Within DFT (PBEsol), a Pd3Ti3Ge2Si(10-10) slab (space group #189) (11.3-Å-thick slab) is found to have a work function of 3.80 eV.

a CrNb(110) slab (space group #221) (10.8-Å-thick slab) was studied in rVV10, where its work function equals 4.74 eV.

Within r2SCAN+rVV10, the point defect Cl_Se (site 7 of 7) in a sheet of ordered SnS0.25Se1.75 (substitution level 1/21) (remark: doubtful) is found to have a work function of 5.08 eV.

an AuPt5(110) slab (space group #123) (5.9-Å-thick slab) was studied in HISS, where its work function equals 5.74 eV.

an AuPdSrAs2(100) slab (space group #129) (4.5-Å-thick slab) was studied in hybrid DFT (HSE06) (remark: doubtful), where its work function equals 3.96 eV.

an AlCrTiC(11-20) slab (space group #187) (7.3-Å-thick slab) was studied in r2SCAN+rVV10 (remark: doubtful), where its work function equals 3.70 eV.

Within HISS, a Cu3Ni2Pt(11-20) slab (space group #156) (3.9-Å-thick slab) (remark: doubtful) is found to have a work function of 4.40 eV.

Within DFT (r2SCAN), a (100) film of Mg2ScSn3 (about 9 Å thick ({110} on the underlying tetragonal axes), with In for the outermost Mg) is found to have a work function of 4.02 eV.

Within GAM, a SnInAg(110) slab (space group #216) (11.7-Å-thick slab) is found to have a work function of 4.04 eV.

Within hybrid DFT (HSE06), a Cu2Ag3Co(11-20) slab (space group #156) (5.4-Å-thick slab) is found to have a work function of 4.00 eV.

Within hybrid DFT (HSE06), the (110) surface of Pt3Sb2 (space group Ibam) (22.3 Å film) is found to have a work function of 4.61 eV.

a Sn2Zn2Sr(010) slab (space group #11) (6.8-Å-thick slab) was studied in DFT (PBEsol), where its work function equals 4.05 eV.